DFT results

| Crystal | Space group | System | Theory | Result |
|---|---|---|---|---|
| CoIrHf₆ | I4/mmm | - | MACE-MPA-0 (machine-learned potential) | E_f -0.32 eV/atom |
| Hf3Pd5 | P4/mmm | - | PET-OMAD-S (machine-learned potential) | elastic constant C44 55.72 GPa; ν (Hill average) 0.363; longitudinal sound speed in the polycrystalline material 4.125 km/s; S-wave velocity of the polycrystalline material 1.910 km/s; ΘD (elastic) 250.0 K |
| Ni₃Co₂ | Immm | - | PET-OMat-S (machine-learned potential) | lowest zone-center optical phonon frequency (negative if imaginary) 125.8 cm-1 |
| Ga2Al4P3As3 | Pm | -0.5% biaxial strain in the (001) plane | PBEsol+D3(BJ) | calculated bandgap 1.17 eV |